DFT results

## interstitial O$_{2}$ in an amorphous In–Ga–Zn oxide with atomic ratio In:Ga:Zn = 3:1:1, at the edge of a void, settling at charge 0 as a triplet O$_{2}$ molecule attached by a 2.59 Å O–In bond, the remaining O having zero metal coordination
DD-PBE0 results
remark: a learned potential made the glass; not checked against measurements, and a related check on crystals missed; one site in one model; includes a lasting rearrangement of the glass
(0/2-) transition level below the conduction band: 0.69 eV
(0/-) acceptor level below the conduction band: 0.87 eV
(-/2-) double acceptor level below the conduction band: 0.50 eV

## O_i defect in amorphous In-Ga-Zn oxide, cation ratio In:Ga:Zn = 3:2:1, average over sites
HSE06 (relaxed in HSE06) results
remark: a learned potential made the glass; not checked against measurements, and a related check on crystals missed
(0/-) acceptor level below the conduction band: 0.44 eV
(-/2-) double acceptor level below the conduction band: 1.25 eV
(0/2-) transition level above the valence band: 1.65 eV
(0/-) acceptor level above the valence band: 2.05 eV
(-/2-) double acceptor level above the valence band: 1.24 eV

## H_i defect in amorphous In-Ga-Zn oxide, cation ratio In:Ga:Zn = 1:3:6, N = 154 atoms, sample 8
HISS results
remark: a learned potential made the glass; not checked against measurements
+1/-1 charge-state transition level measured downward from the CBM (each charge at its preferred site, non-hydride configurations excluded at -1): -0.31 eV
(+1/-1) charge transition level below the conduction band minimum, between the most stable site of each charge state: -0.25 eV

## F on O's site in amorphous InGaZnO4, at an O site originally bonded to Ga at 1.89 Å, Ga at 1.89 Å, In at 2.20 Å
DD-PBE0 results
remark: a learned potential made the glass; not checked against measurements; one site in one model
(+/-) transition level below the conduction band: -0.28 eV

## O_i defect in amorphous In-Ga-Zn oxide, cation ratio In:Ga:Zn = 1:1:2, at a site where it rests at charge 0 as a peroxide ion, with O bonded to Ga at 2.13 Å, Zn at 2.16 Å, In at 2.22 Å, and O bonded to Ga at 1.91 Å, Zn at 2.10 Å, Zn at 2.11 Å
HISS results
remark: a learned potential made the glass; not checked against measurements, and a related check on crystals missed; a single hole may be bound too weakly; one site in one model; includes a lasting rearrangement of the glass
(-/2-) double acceptor level below the conduction band: 1.69 eV
(-/2-) double acceptor level above the valence band: 1.64 eV

## interstitial H in amorphous In-Zn oxide (In:Zn = 1:3), 153-atom sample no. 7
r2SCAN results
remark: a learned potential made the glass; not checked against measurements; the RPA puts such levels lower in energy
+1/-1 charge-state transition level measured downward from the CBM (each charge at its preferred site, non-hydride configurations excluded at -1): -1.33 eV

## N on O's site in amorphous In-Zn oxide (In:Zn = 5:1), at an O site originally bonded to In at 2.04 Å, In at 2.07 Å, In at 2.11 Å
HSE06 (relaxed in HSE06) results
remark: a learned potential made the glass; not checked against measurements, and a related check on crystals missed; one site in one model
(+/0) donor level below the conduction band: -0.07 eV
(0/-) acceptor level below the conduction band: -0.09 eV
(+/-) transition level above the valence band: 1.98 eV
(+/0) donor level above the valence band: 1.97 eV
(0/-) acceptor level above the valence band: 1.99 eV

## single F-for-O substitution in amorphous-phase Ga$_{2}$O$_{3}$, at the oxygen site whose three bonds to gallium measured 1.90, 1.90 and 1.98 Å before defect formation
HSE06 (relaxed in HSE06) results
remark: a learned potential made the glass; not checked against measurements; one site in one model
(+/-) transition level below the conduction band: 0.06 eV

## O_i defect in amorphous In-Ga-Zn oxide, cation ratio In:Ga:Zn = 1:4:1, at a site where it rests at charge 0 as a peroxide ion, with O bonded to Zn at 1.96 Å, Ga at 2.08 Å, and O bonded to Ga at 1.88 Å, Zn at 2.08 Å
HSE06 (relaxed in HSE06) results
remark: a learned potential made the glass; not checked against measurements, and a related check on crystals missed; one site in one model
(0/-) acceptor level below the conduction band: 0.58 eV
(-/2-) double acceptor level below the conduction band: 1.13 eV
(0/2-) transition level above the valence band: 2.21 eV
(0/-) acceptor level above the valence band: 2.49 eV
(-/2-) double acceptor level above the valence band: 1.94 eV

## N-for-O substitution in amorphous In-Ga oxide with 2 In to every 1 Ga, oxygen site, original nearest neighbors: Ga 1.81 Å, In 2.14 Å, In 2.28 Å
HISS results
remark: a learned potential made the glass; not checked against measurements, and a related check on crystals missed; a single hole may be bound too weakly; one site in one model
(+/0) donor level below the conduction band: 1.54 eV
(0/-) acceptor level below the conduction band: 0.62 eV
(+/0) donor level above the valence band: 2.05 eV
(0/-) acceptor level above the valence band: 2.97 eV

## N-for-O substitution in amorphous Ga-Zn oxide with 1 Ga to every 2 Zn, O site originally coordinated by Ga (1.92 Å) and three Zn (1.96, 1.99 and 2.09 Å)
HSE06 (relaxed in HSE06) results
remark: a learned potential made the glass; not checked against measurements, and a related check on crystals missed; one site in one model
(+/0) donor level below the conduction band: 1.24 eV
(0/-) acceptor level below the conduction band: 1.58 eV
(+/-) transition level above the valence band: 1.18 eV
(+/0) donor level above the valence band: 1.35 eV
(0/-) acceptor level above the valence band: 1.01 eV

## interstitial H in amorphous Ga-Zn oxide (Ga:Zn = 1:5), mean over sites
HSE06 (relaxed in HSE06) results
remark: a learned potential made the glass; not checked against measurements; the RPA puts such levels lower in energy
level depth E$_{C}$ − ε(+1/-1) with charge -1 limited to the hydride form: -0.50 eV